Simulation summary

crystal	system	method	remark	quadrupole coupling eQVzz/h of ¹²¹Sb [MHz]	field-gradient asymmetry η
C-type Y2O3	antimony substituting for yttrium, charge -3, spin 1/2, on the Y site with 6 O at a mean 2.28 Å, about C2 symmetry, nucleus: Sb with 2 O at 2.15 to 2.16 Å, part of the defect and with the most spin	HSE06	this charge is never the stable one; the sign means little, as η is near 1	843	0.93